{"compound": "zinc-blende HgSe", "space_group": "F-43m, cubic", "system": "(110)-plane biaxial strain: -2%", "method": "BEEF-vdW", "E_strain [meV/atom]": 4.564, "mean biaxial stress (tension positive) [GPa]": -1.147}
{"compound": "orthorhombic intermetallic ZrMo5", "space_group": "Cmmm, orthorhombic", "method": "GGA-PBEsol", "density of states N(E) averaged over approximately EF ± 0.2 eV [states/eV per atom]": 0.490, "VRH shear modulus G [GPa]": 98.27, "E_Hill [GPa]": 259.0, "direction-averaged Drude plasma frequency [eV]": 6.429, "ρ × λ (directional average) [10⁻¹⁶ Ω m²]": 9.342, "Hill-averaged Poisson ratio": 0.318}